DFT results

HfO2 (Pca21, No. 29), (Mg_Hf–C_O) defect complex, q = +2, 3-coordinate O site, point group C1 / HSE06 at r2SCAN's lattice / interatomic distance d_C–O from the defect C, averaged over 2 adjacent O atoms: 1.300 Å